{"compound": "CdAsP", "space_group": "I212121, #24", "method": "HSE06", "calculated least direct gap [eV]": 1.76, "calculated band gap with spin-orbit coupling [eV]": 1.15}